{"compound": "a-SiO₂ with a surface fluorine concentration of 4.1 at./nm²", "system": "etch step (*O)2SiF2 + FNO(g) → (*O)SiF3 + *ONO (FNO breaking the Si-O back bond; once the site has reacted with 1 HF), site: Si, initial bonds: F 1.56 Å, F 1.57 Å, O 1.60 Å, O 1.60 Å, bond broken: 1.60 Å, cell area: 1.45 nm²", "method": "rev-vdW-DF2//r2SCAN+rVV10", "remark": "r2SCAN+rVV10 missed its lab check on barriers; a lower path may exist; one patch of a glass that a learned potential made; one site of one small amorphous model; the surface is metastable, as it has a lower form", "reaction barrier measured from the adsorbed initial state [eV]": 0.34, "saddle-point energy relative to the separated-reactant asymptote [eV]": 0.01, "reverse activation energy [eV]": 0.23, "overall barrier height (largest energy of any state relative to any preceding state) [eV]": 0.34}
{"compound": "Cl-covered Ge(001)-2×1", "system": "reaction PH3(g) + Cl* → PH2* + HCl(g) (exchange with a surface group; the two bonds swap partners) at a surface Ge atom, 2.56 nm² cell", "method": "r2SCAN+rVV10", "remark": "not checked against measurements", "activation energy with respect to the adsorbed reactant [eV]": 0.45, "ΔE_TS with reactants at infinite separation as reference [eV]": 0.32, "backward barrier from the adsorbed products [eV]": 0.28, "effective energy barrier including the desorption step (largest climb from any state to any later state) [eV]": 0.45}
{"compound": "Si(100)-(2×1), with one OH and one H on each dimer, and every OH on the same side of the row", "system": "reaction O-H* + ZrCp(NMe2)3 → O-Zr(C5H5)(NMe2)2* + HNMe2 (first ligand exchange), 1.18 nm² cell", "method": "r2SCAN+rVV10", "remark": "this method missed its lab check on barriers; a barrierless path may exist; the saddle may be that of another motion", "E_a from an intermediate [eV]": 0.05, "saddle-point energy relative to the reactant asymptote [eV]": -1.07, "backward activation energy from the adsorbed product complex [eV]": 0.78, "overall E_a (max. rise from any state to a later state, incl. desorption) [eV]": 0.31}
{"compound": "β-Si₃N₄(0001) with 6.0 × 10^14 cm⁻² NH₂ and 6.0 × 10^14 cm⁻² NH", "system": "etch step (*N)2(*NH)SiF + HF(g) + HF(g) → (*N)2SiF2···*NH2 + HF(g) (HF adding across the Si-N back bond (to *NH), with a second HF as the proton's relay), lateral cell area of 1.50 nm²", "method": "HSE06-D3(BJ)//r2SCAN+rVV10", "remark": "r2SCAN+rVV10 missed its lab check on barriers; a higher saddle may lie on the way", "reaction barrier with respect to the adsorbed reactant [eV]": 1.20, "saddle-point energy relative to the separated reactants [eV]": -0.38, "reverse activation energy from an intermediate [eV]": 0.19, "overall activation barrier including product desorption (maximum energy increase from any state to a subsequent one) [eV]": 1.77}
{"compound": "fluorinated α-Al2O3(0001), with 10.2 F per nm²", "system": "ligand transfer F* + B(CH3)3 → CH3* + BF(CH3)2, which hands CH3 to a top Al atom (originally bonded to 2 O and 2 F), 1.37 nm² cell", "method": "r2SCAN+rVV10", "remark": "this method missed its lab check on barriers; the starting site has a lower form", "reaction barrier with respect to the adsorbed reactant [eV]": 0.38, "saddle-point energy relative to the separated reactants [eV]": -0.02, "backward barrier from the adsorbed product state [eV]": 0.20}